First-principles data

6R-tantalum(IV) selenide, -0.5% [11-20] uniaxial strain by rVV10 → density of states N(E) averaged over approximately EF ± 0.2 eV 0.664 states/eV per atom, ΔE vs. the undeformed cell 0.228 meV per atom, applied uniaxial stress (σ > 0 for tension) -0.621 GPa
C6H3Cl3 in C2/c, at 3 GPa by DFT-LDA → directionally averaged hole effective mass (harmonic mean) 1.473 mₑ
elemental sulfur (S) in Pnnm, no. 58 by HSE12 → calculated band gap 3.6 eV [measured: S (native sulfur, Fddd): band gap 2.6 eV (approximate)]
C22H12Se4 in P-1, no. 2 by r²SCAN+D3(BJ) → polycrystalline shear modulus in the Voigt-Reuss-Hill approximation 5.20 GPa, isotropic Young's modulus in the Voigt–Reuss–Hill (VRH) scheme 13.80 GPa, VRH Poisson's ratio 0.327
PbH2S2 in P-3m1, no. 164 by revPBE0 → calculated lowest direct band-gap energy E_dir 4.072 eV
RbCdBiBr6 in P312 by GGA-PBEsol → C33 9.21 GPa, C44 5.07 GPa, VRH Poisson's ratio 0.333, longitudinal wave speed cL in a polycrystal 1.998 km/s, polycrystalline transverse sound velocity 1.000 km/s, elastic-constant Debye temperature TD 99.44 K
Sb2RuFeO6 in Cm, no. 8, -1.5% [100] uniaxial strain by r²SCAN → a-axis length 5.718 Å, lattice parameter b 5.709 Å, lattice constant c 8.140 Å, ρ 6.208 g/cm^3, avg. NN distance rNN 1.985 Å, shortest Ru nearest-neighbour distance 2.016 Å
Mo8Cr in I4/mmm, no. 139, (001)-plane biaxial strain: -1% by GGA-PBEsol → density of states N(E) averaged over approximately EF ± 0.2 eV 0.629 states/eV per atom, ΔE vs. the undeformed cell 5.496 meV per atom, average in-plane normal stress (+ tensile, − compressive) -5.924 GPa
Hf3CoNi2Si3 in P3m1, +3% uniaxial strain along [0001] by MS1 → density of states N(E) averaged over approximately EF ± 0.2 eV 0.601 states/eV per atom
Y7In2Se3 in C2/m, no. 12, (001)-plane biaxial strain: +1.5% by r²SCAN → maximum first-shell bond length around selenium 2.929 Å, ε⊥ (normal to the (001) plane) -1.361 %
Fe5Si in P-3m1, -0.5% biaxial strain in the (0001) plane by DFT-LDA → density of states N(E) averaged over approximately EF ± 0.2 eV 1.065 states/eV per atom, spin polarization ratio near the Fermi energy 21.55 %, highest spin magnetic moment among all atomic sites 2.256 μB
chromium diarsenide (CrAs2) in Pnnm, no. 58 by GGA-PBEsol (remark: not the ground state; doubtful) → average volume per atom 17 Å^3/atom
TiZrSe2Te2 in C2/m, no. 12 by HSE06+D3(BJ) → calculated band gap 0.0 eV
CsRb2ReO4 in I-4, no. 82 by PET-OMat-S (machine-learned potential) (remark: without LO-TO splitting) → ω_max(Γ) 834 cm⁻¹
Y5NiSe4 in I4/m, no. 87, (001)-plane biaxial strain: +2.4% by SOGGA → calculated band gap 0.0 eV
ScZn2SbO6 in R3, no. 146 by GGA-PBEsol → minimum optical phonon frequency ω_min at the Γ point (imaginary modes negative) 102.4 cm⁻¹, ⟨ε∞⟩ 4.652, directionally averaged long-wavelength refractive index 2.157, signed birefringence (nε − nω) -0.034
ZrNiAs in Cmcm by SCAN+rVV10 → density of states N(E) averaged over approximately EF ± 0.2 eV 0.662 states/eV per atom
Ca2Hf2S3O3 in Fmm2 by r²SCAN → average electron effective mass 0.48 mₑ
krypton (Kr) in P6_3/mmc, no. 194, -1% [1-100] uniaxial strain by SevenNet-0+D3(BJ) (machine-learned potential) (remark: without LO-TO splitting) → ω_max(Γ) 45 cm⁻¹
Hf2Ni4ZnGa in P-3m1, no. 164, -0.8% [1-100] uniaxial strain by r²SCAN → a-axis length 4.016 Å, lattice constant c 7.965 Å, ρ 10.79 g/cm^3, avg. NN distance rNN 2.476 Å, shortest Ga nearest-neighbour distance 2.417 Å, maximum first-shell bond length around gallium 2.430 Å
WMnFeGa in P-42m by r²SCAN → formation enthalpy 0.1 eV per atom
Mg2SnSiN4 in I-42m, no. 121, +0.5% [001] uniaxial strain by GGA-PBEsol → average volume per atom 12 Å^3/atom
Au2PbGa2 in P6_3/mmc, no. 194 by GGA-PBEsol → C11 99.25 GPa, C12 72.48 GPa, C13 64.58 GPa, C33 122.7 GPa, C44 17.86 GPa
stannic selenide (SnSe2) in R-3m, no. 166 by rev-vdW-DF2 → C44 6.08 GPa, VRH Poisson's ratio 0.269